Calculated properties

rock salt ZnO with Na on 16.7% of the cation sites and Ga on 16.7% of the cation sites, stress-free, one quasi-random Zn32Na8Ga8O48 cell by r2SCAN+rVV10 (remark: not checked against measurements) → lattice constant a 4.273 Å